monoclinic CuGaTeS (Cc, no. 9), substitutional Si impurity at the Ga site by r2SCAN with HSE06 band edges -> ε(+/0) − Ev 1.44 eV, Ec − ε(+/0) 0.19 eV, ε(0/−) − Ev 1.45 eV, Ec − ε(0/−) 0.17 eV
monoclinic ZrO2 (P21/c), Cl on O's site next to Y on Zr's site by r²SCAN -> metastable ε(4+/3+) − Ev -0.32 eV, metastable ε(+/0) − Ev -0.04 eV
hexagonal titanium phosphide TiP (P63/mmc, no. 194), (0001) facet, terminated by half a plane of P, with Ti beneath by r²SCAN -> scalar surface stress ½ Tr f (positive if tensile) 0.5 N/m
monoclinic nickel platinum boride NiPt3B2 (C2/m, no. 12), (001) facet, PtB-terminated, with Ni beneath by r²SCAN -> E_vac − EF 4.8 eV